Calculated properties

Task: estimate the harmonic transition-state theory on optB88-vdW//rev-vdW-DF2 result for the elementary step cyclo[C(CHCH2)CHCHCHCH]* → cyclo[C(CHCH)CHCHCHCH]* + H* on the Al/Ru-terminated RuAl(110) surface (remark: the same calculation in rev-vdW-DF2 missed its lab check on barriers).
Answer: log10 of the rate constant of the forward reaction in s⁻¹ at 200 °C 11.2, log10 of the rate constant of the forward reaction in s⁻¹ at 300 °C 11.5, log10 of the rate constant of the forward reaction in s⁻¹ at 400 °C 11.8 and log10 kb (s⁻¹ per site, unit coverages) at 300 °C 8.7